vdW-DF2 predicts that Sb4Sc2Zn (#115) (+1.6% biaxial strain in (001), no Poisson relaxation) has a computed bandgap energy of 0.0 eV. r2SCAN+D3(BJ) gives NbW2S3Te3 (Cm) (+2.4% biaxial strain in the (100) plane) a computed bandgap energy of 0.0 eV.